DFT results

According to r2SCAN+DMFT at 600 K with a fixed double counting, paramagnetic, from the conductivity under 0.5 eV, inverse Heusler Fe2CoSi (F-43m) has a DMFT plasma energy from the partial conductivity sum rule with a cutoff of 0.5 eV of 3.58 eV.

At the r2SCAN+DMFT at 600 K with a fixed double counting, paramagnetic, from the conductivity under 0.5 eV level, cubic Fe3Si (Fm-3m) (double counting: fixed, bands: r2scan, kelvin: 600, wavelength: 5000) shows a DMFT plasma energy from the partial conductivity sum rule with a cutoff of 0.5 eV of 3.55 eV.

According to r2SCAN+DMFT at 600 K with no U on the anions and a fixed double counting, paramagnetic, from the conductivity under 0.5 eV, orthorhombic Co2KTe2 (Cmmm) (double counting: fixed, bands: r2scan, kelvin: 600, wavelength: 5000) (remark: as a metal, which may be false) has a DMFT plasma energy from the partial conductivity sum rule with a cutoff of 0.5 eV of 2.48 eV.

At the r2SCAN+DMFT at 600 K with no U on the anions and a fixed double counting, paramagnetic, from the conductivity under 0.5 eV level, orthorhombic CoFeP2 (Pmn2_1) (double counting: fixed, bands: r2scan, kelvin: 600, wavelength: 5000) shows a DMFT plasma energy from the partial conductivity sum rule with a cutoff of 0.5 eV of 2.90 eV.

At the r2SCAN+DMFT at 600 K with a fixed double counting, paramagnetic, from the conductivity under 0.5 eV level, trigonal Co2FeSi6 (P-3m1) (double counting: fixed, kelvin: 600, wavelength: 555) shows a DMFT plasma energy from the partial conductivity sum rule with a cutoff of 0.5 eV of 6.09 eV.

According to r2SCAN+DMFT at 600 K with a fixed double counting, paramagnetic, from the conductivity under 0.5 eV, tetragonal FePd4 (I4/m) has a DMFT plasma energy from the partial conductivity sum rule with a cutoff of 0.5 eV of 5.09 eV.

At the r2SCAN+DMFT at 600 K with a fixed double counting, paramagnetic, from the conductivity under 0.5 eV level, tetragonal Fe5Ni4Si18 (I4/mmm) (double counting: fixed, bands: r2scan, kelvin: 600, wavelength: 5000) shows a DMFT plasma energy from the partial conductivity sum rule with a cutoff of 0.5 eV of 5.58 eV.

According to r2SCAN+DMFT at 600 K with no U on the anions, paramagnetic, from the conductivity under 0.5 eV, orthorhombic N3Sc2Ti (Immm) (double counting: following, bands: r2scan, kelvin: 600, wavelength: 633) has a DMFT plasma energy from the partial conductivity sum rule with a cutoff of 0.5 eV of 5.01 eV.

According to r2SCAN+DMFT at 600 K with a fixed double counting, paramagnetic, from the conductivity under 0.5 eV, L12 Fe3Pd (Pm-3m) (double counting: fixed, bands: r2scan, kelvin: 600, wavelength: 5000) has a DMFT plasma energy from the partial conductivity sum rule with a cutoff of 0.5 eV of 5.07 eV.

At the r2SCAN+DMFT at 600 K with no U on the anions, paramagnetic, from the conductivity under 0.5 eV level, trigonal Mn2NaTe3 (P-3m1) (double counting: following, bands: r2scan, kelvin: 600, wavelength: 5000) shows a DMFT plasma energy from the partial conductivity sum rule with a cutoff of 0.5 eV of 2.38 eV.

At the r2SCAN+DMFT at 600 K with no U on the anions and a fixed double counting, paramagnetic, from the conductivity under 0.5 eV level, hexagonal Co3Ge2Mn3Te4 (P-6m2) (double counting: fixed, bands: r2scan, kelvin: 600, wavelength: 5000) shows a DMFT plasma energy from the partial conductivity sum rule with a cutoff of 0.5 eV of 3.20 eV.

According to r2SCAN+DMFT at 600 K with no U on the anions, paramagnetic, from the conductivity under 0.5 eV, corundum-type O3V2 (R-3c) (double counting: following, bands: r2scan, kelvin: 600, wavelength: 633) has a DMFT plasma energy from the partial conductivity sum rule with a cutoff of 0.5 eV of 2.90 eV.

At the r2SCAN+DMFT at 600 K with no U on the anions, paramagnetic, from the conductivity under 0.5 eV level, tetragonal CsNiO2 (I-42d) (double counting: following, bands: r2scan, kelvin: 600, wavelength: 633) (remark: as a metal, which may be false) shows a DMFT plasma energy from the partial conductivity sum rule with a cutoff of 0.5 eV of 2.49 eV.

According to r2SCAN+DMFT at 600 K with no U on the anions, paramagnetic, from the conductivity under 0.5 eV, tetragonal CN4Ni2Sr3 (P-4m2) (double counting: following, bands: r2scan, kelvin: 600, wavelength: 5000) has a DMFT plasma energy from the partial conductivity sum rule with a cutoff of 0.5 eV of 2.85 eV.

According to r2SCAN+DMFT at 600 K with a fixed double counting, paramagnetic, from the conductivity under 0.5 eV, orthorhombic B4CaFe (Pbam) (double counting: fixed, bands: r2scan, kelvin: 600, wavelength: 5000) has a DMFT plasma energy from the partial conductivity sum rule with a cutoff of 0.5 eV of 2.49 eV.

At the r2SCAN+DMFT at 600 K with no U on the anions, paramagnetic, from the conductivity under 0.5 eV level, rhombohedral AlCo2Rh3S8 (R3m) shows a DMFT plasma energy from the partial conductivity sum rule with a cutoff of 0.5 eV of 1.08 eV.

According to r2SCAN+DMFT at 600 K with no U on the anions and a fixed double counting, paramagnetic, from the conductivity under 0.5 eV, tetragonal AlFe2MgN4 (I-4) (double counting: fixed, bands: r2scan, kelvin: 600, wavelength: 5000) has a DMFT plasma energy from the partial conductivity sum rule with a cutoff of 0.5 eV of 3.02 eV.

At the r2SCAN+DMFT at 600 K with no U on the anions and a fixed double counting, paramagnetic, from the conductivity under 0.5 eV level, hexagonal Fe2GaNiTe2 (P6_3/mmc) (double counting: fixed, bands: r2scan, kelvin: 600, wavelength: 5000) shows a DMFT plasma energy from the partial conductivity sum rule with a cutoff of 0.5 eV of 3.10 eV.

At the r2SCAN+DMFT at 600 K with no U on the anions and a fixed double counting, paramagnetic, from the conductivity under 0.5 eV level, tetragonal As2Fe2K (I4/mmm) (double counting: fixed, bands: r2scan, kelvin: 600, wavelength: 5000) (remark: as a metal, which may be false) shows a DMFT plasma energy from the partial conductivity sum rule with a cutoff of 0.5 eV of 2.40 eV.

According to r2SCAN+DMFT at 600 K with no U on the anions, paramagnetic, from the conductivity under 0.5 eV, CuNi2O4 (Fd-3m) has a DMFT plasma energy from the partial conductivity sum rule with a cutoff of 0.5 eV of 2.88 eV.

According to r2SCAN+DMFT at 600 K with no U on the anions, paramagnetic, from the conductivity under 0.5 eV, cubic LiMn3Te4 (Pm-3m) (double counting: following, bands: r2scan, kelvin: 600, wavelength: 5000) has a DMFT plasma energy from the partial conductivity sum rule with a cutoff of 0.5 eV of 2.52 eV.

At the r2SCAN+DMFT at 600 K with no U on the anions, paramagnetic, from the conductivity under 0.5 eV level, MgTi2N3 (C2/m) (double counting: following, bands: r2scan, kelvin: 600, wavelength: 5000) shows a DMFT plasma energy from the partial conductivity sum rule with a cutoff of 0.5 eV of 4.25 eV.

At the r2SCAN+DMFT at 600 K with no U on the anions, paramagnetic, from the conductivity under 0.5 eV level, TaNb3N4 (P-6m2) (double counting: following, kelvin: 600, wavelength: 365) shows a DMFT plasma energy from the partial conductivity sum rule with a cutoff of 0.5 eV of 1.57 eV.

At the r2SCAN+DMFT at 600 K with no U on the anions, paramagnetic, from the conductivity under 0.5 eV level, triclinic MnNi3O12Sc4 (P-1) (double counting: following, bands: r2scan, kelvin: 600, wavelength: 633) (remark: as a metal, which may be false) shows a DMFT plasma energy from the partial conductivity sum rule with a cutoff of 0.5 eV of 1.21 eV.